{"compound": "filled skutterudite LaCo₄Sb₁₂", "method": "DFT-r2SCAN", "bandgap calculated with spin–orbit coupling (SOC) [eV]": 0.00}
{"compound": "ordered HfGa₁.₅Al₀.₅", "space_group": "Cmmm", "method": "DFT-r2SCAN", "bandgap calculated with spin–orbit coupling (SOC) [eV]": 0.00}
{"compound": "Pt2SbTe3", "space_group": "P-3m1", "method": "DFT-HSE06", "bandgap calculated with spin–orbit coupling (SOC) [eV]": 0.00}
{"compound": "Sc₈CTe₄Se₃", "space_group": "R-3m", "method": "DFT-HSE06", "bandgap calculated with spin–orbit coupling (SOC) [eV]": 0.00}
{"compound": "Pd₃PtAs₈", "space_group": "R-3", "method": "DFT-HSE06", "bandgap calculated with spin–orbit coupling (SOC) [eV]": 0.00}
{"compound": "Ba₇Bi₂SbO₂", "space_group": "I4/mmm", "method": "r²SCAN+rVV10", "bandgap calculated with spin–orbit coupling (SOC) [eV]": 0.00}
{"compound": "ScHfSe₃", "space_group": "C2/m", "method": "DFT-r2SCAN", "bandgap calculated with spin–orbit coupling (SOC) [eV]": 0.00}
{"compound": "RbInO", "space_group": "Cmcm", "method": "DFT-HSE06", "bandgap calculated with spin–orbit coupling (SOC) [eV]": 0.00}
{"compound": "Pd3Cu4Au2", "space_group": "C2/m", "method": "DFT-r2SCAN", "bandgap calculated with spin–orbit coupling (SOC) [eV]": 0.00}
{"compound": "Li₃Pd₄Sb", "space_group": "I4/mmm", "method": "DFT-HSE06", "bandgap calculated with spin–orbit coupling (SOC) [eV]": 0.00}
{"compound": "BaSrSb3", "space_group": "Pnna", "method": "r²SCAN+rVV10", "bandgap calculated with spin–orbit coupling (SOC) [eV]": 0.00}
{"compound": "V₃W₁₃", "space_group": "Amm2", "method": "DFT-r2SCAN", "bandgap calculated with spin–orbit coupling (SOC) [eV]": 0.00}